{"formula": "TaC", "sg": "Fm-3m", "case": "Ga_Ta", "xc": "DFT (r2SCAN)", "Bader charge on Ga [e]": 1.48, "atomic magnetic moment of gallium [μB]": 0, "shortest gallium-carbon distance [Å]": 2.22}
{"formula": "Pca2_1 Hf0.5Zr0.5O2:(Al,Gd) with 3.12% Al and 3.12% Gd on the cation sublattice and 1.56% charge-compensating V_O on the O sublattice", "case": "fully relaxed Hf15Zr15AlGdO63 supercell, one special quasi-random structure", "xc": "r2SCAN+rVV10", "remark": "not checked against measurements", "tr(ε_∞)/3": 4.79}
{"formula": "Ir at one N site 4.3 Å deep in the TiN(100) slab", "xc": "rev-vdW-DF2", "remark": "this method missed its lab check on pure metals", "substitution energy of Ir for N, Ir from solid Ir, N returned to gaseous NH3 minus 3/2 H2 [eV]": 7.21}
{"formula": "wurtzite Al0.67Sc0.33N(0001) thin-film capacitor with its top and bottom Mo(110) electrodes shorted together", "case": "8 cation planes thick, ordered alloy with zigzag chains of the rarer cation, bcc Mo strained to fit the film, abrupt single-domain model, with Ru in place of the metal of the electrode's first plane at its top interface, polarized away from the top interface, planes counted from the interface that the polarization points away from", "xc": "r2SCAN+rVV10", "remark": "not checked against measurements; an electrode reconstructed", "local density of states at the Fermi energy in cation plane 7 [per eV per cation]": 0.011, "local density of states at the Fermi energy in cation plane 8 [per eV per cation]": 0.050}